Simulation summary

* HfZrO4 (Pc), Y on Zr's site, polar orthorhombic phase, Hf and Zr in alternate (001) planes, charge 0, spin 1/2, about C1 symmetry, nucleus: Y with 7 O at 2.15 to 2.38 Å, part of the defect, 2.38 Å from the atom with the most spin: DFT-HSE06 (remark: a lower, rearranged state exists; the isotropic part lacks core polarization) isotropic part of the ⁸⁹Y hyperfine tensor 1.25 MHz, ⁸⁹Y dipolar hyperfine coupling constant T (A∥ = A_iso + 2T) -0.54 MHz
* hexagonal La2O3 (P-3m1), Y on La's site next to Y on La's site, charge +1, spin 1/2, about Cs symmetry, nucleus: Y with 7 O at 2.22 to 2.89 Å, part of the defect, 2.56 Å from the atom with the most spin, mean of 2 alike: r2SCAN on HSE06 geometries (remark: the isotropic part lacks core polarization) isotropic part of the ⁸⁹Y hyperfine tensor 8.27 MHz, ⁸⁹Y dipolar hyperfine coupling constant T (A∥ = A_iso + 2T) 0.34 MHz
* m-hafnia, magnesium incorporated on the hafnium sublattice paired with yttrium incorporated on the hafnium sublattice, charge 0, spin 1/2, about C1 symmetry, nucleus: Y with 7 O at 2.16 to 2.39 Å, part of the defect, 3.23 Å from the atom with the most spin: DFT-HSE06 (remark: the isotropic part lacks core polarization) isotropic part of the ⁸⁹Y hyperfine tensor -0.71 MHz, ⁸⁹Y dipolar hyperfine coupling constant T (A∥ = A_iso + 2T) -0.81 MHz
* cubic yttria (Ia-3), aluminum incorporated on the yttrium sublattice paired with aluminum incorporated on the yttrium sublattice, charge -1, spin 1/2, on the Y site with 6 O at a mean 2.28 Å and the Y site with 6 O at a mean 2.28 Å, about C1 symmetry, nucleus: Y with 6 O at 2.27 to 2.35 Å, 3.8 Å from the atom with the most spin: r2SCAN on HSE06 geometries (remark: hardly checked against measurements for such a metal; the orbital term is left out, and may be large; the isotropic part lacks core polarization) isotropic part of the ⁸⁹Y hyperfine tensor -19.5 MHz, ⁸⁹Y dipolar hyperfine coupling constant T (A∥ = A_iso + 2T) -1.07 MHz
* HfSiO4 (I41/amd), P on Si's site next to Y on Hf's site, charge -1, spin 1/2, about C1 symmetry, nucleus: Y with 8 O at 2.22 to 2.41 Å, part of the defect, 3.79 Å from the atom with the most spin: PBEsol on HSE06 geometries (remark: this charge is never the stable one; the isotropic part lacks core polarization) isotropic part of the ⁸⁹Y hyperfine tensor -1.37 MHz, ⁸⁹Y dipolar hyperfine coupling constant T (A∥ = A_iso + 2T) -0.13 MHz
* wurtzite aluminum nitride (P63mc), beryllium incorporated on the aluminum sublattice paired with yttrium incorporated on the aluminum sublattice, charge 0, spin 1/2, about C1 symmetry, nucleus: Y with 5 N at 2.13 to 2.87 Å, part of the defect, 2.19 Å from the atom with the most spin: DD-PBE0 on HSE06 geometries (remark: the isotropic part lacks core polarization) isotropic part of the ⁸⁹Y hyperfine tensor -39.8 MHz, ⁸⁹Y dipolar hyperfine coupling constant T (A∥ = A_iso + 2T) -12.1 MHz
* alpha-Al2O3 (R-3c), N on O's site next to Y on Al's site, charge 0, spin 1/2, about C1 symmetry, nucleus: Y with 5 O at 2.06 to 2.28 Å and 1 N at 2.31 Å, part of the defect, 2.31 Å from the atom with the most spin: DD-PBE0 on HSE06 geometries (remark: the isotropic part lacks core polarization) isotropic part of the ⁸⁹Y hyperfine tensor -31.4 MHz, ⁸⁹Y dipolar hyperfine coupling constant T (A∥ = A_iso + 2T) -6.99 MHz